First-principles data

LuTeCl in P3m1; r2SCAN+rVV10; mean atomic volume: 31 Å3/atom
Li2Mn3SbO8 in C2/m; r2SCAN+U; mean atomic volume: 11 Å3/atom
LaMgPTe in P6_3mc; DFT (r2SCAN); mean atomic volume: 30 Å3/atom
SrEu(CO3)2 in Pm; r2SCAN+rVV10; mean atomic volume: 13 Å3/atom